First-principles data

compound, symmetry, functional, remark, ΔHf [eV/atom]
LaRuCoB₂, "I4̄m2, #119", mBEEF, -, -0.43
Sr₂Au, "I4/mmm, #139", rMS-RPBEl, -, -0.48
CaCuBN, "P4/nmm, #129", r2SCAN meta-GGA, -, -0.80
CaRu₂Ge₂, "I4/mmm, #139", optB88-vdW, -, -0.43
BaAgPSe₃, "P2₁/m, #11", HSE06 hybrid DFT, doubtful: it includes the strain energy of another functional's geometry, -0.71
InGa₂AlAs₄, "I4̄, #82", MS-B86bl, -, -0.36
Mg₂Cd₃Se₃Te₂, "R3m, #160", SevenNet-0 (machine-learned potential), -, -0.78
AuSiAs, R3m, RPA@r2SCAN, -, -0.04
SrLaInSn, F-43m, DFT (PBEsol), -, -0.56
CdZn₂S₃, "Cc, #9", DFT (PBEsol), -, -0.76
MgCuAl₄, "C2/m, #12", HSE06 hybrid DFT, -, 0.00
Zn₂SnSiSb₂P₂, "P1, #1", HSE06 hybrid DFT, -, -0.17
Mg₃HfTi₂N₆, "C2/m, #12", MACE-MPA-0 (machine-learned potential), -, -1.41
Mo₃Ag, "Immm, #71", r2SCAN+SOC, -, 0.48
ordered Ge₀.₁Sn₀.₉, "R3m, #160", DFT (PBEsol), -, 0.02
Hf₂ZrSnSe₆S₂, "C2, #5", HSE06 hybrid DFT, doubtful: it includes the strain energy of another functional's geometry, -1.24
Ga5Al3Sb8, R3m, vdW-DF, doubtful: it includes the strain energy of another functional's geometry, -0.21
LaPO₃, "R3m, #160", DFT (PBEsol), -, -2.68
ZrFe4Au, F-43m, r2SCAN+rVV10, -, -0.16
V2Ir3Al, P4/mmm, DFT-LDA, doubtful: it includes the strain energy of another functional's geometry, -0.61
TiAlH6, R-3, BEEF-vdW, doubtful: it relaxed to a cell whose proportions differ from the given one's by over 8%, 0.14
Mg₃RhAl₃Si₂, "P6̄2m, #189", TM, -, -0.33
W₄Ti₂C₃Si₃, "P3m1, #156", HSE06 hybrid DFT, -, -0.17
CsRbLa₂O₄, "P6̄m2, #187", MACE-MPA-0 (machine-learned potential), -, -2.73